Simulation summary

1. Cu2HgSnS4 (space group I-42m), -3% biaxial strain in the (001) plane: r2SCAN εzz (z normal to the (001) plane) 4.023 %
2. Hf2FePtSb2 (space group I-42d), (001) plane strained biaxially by +1.2%: HSE06 εzz (z normal to the (001) plane) -0.847 %